{"formula": "underdense amorphous InGaZnO₄ of density 5.24 g/cm³", "case": "O atom (neighbours Ga at 1.83 Å (which has 4 O), Ga at 1.83 Å (4 O), In at 2.20 Å (6 O)), undefected host, quenched structure no. 3, broadening width 1 eV, energies corrected to reproduce the experimental peak in ZnO", "xc": "LAK with a full core hole on r2SCAN geometries", "remark": "not checked against measurements; a learned potential made the glass", "peak photoabsorption cross section in the single-peaked O K-edge spectrum [Mb]": 1.09}